Calculated properties

At the DFT-LDA level, the indium gallium aluminum oxide In$_2$GaAlO$_4$ (I-4) (remark: doubtful: it includes the strain energy of another functional's geometry) shows a heat of formation of -1.92 eV per atom.